Computed values

Formula & Space group & Case & Method & Density of states within about 0.2 eV of the Fermi level [states/eV per atom] \\
\hline
HfWO$_4$ & Cmmm, #65 & (100)-oriented surface, thickness t = 6.8 Å & LDA & 0.314 \\
Ti$_2$ZrCN$_2$ & P3m1, #156 & (11$\bar{2}$0)-oriented surface, thickness t = 9.3 Å & LDA & 0.447 \\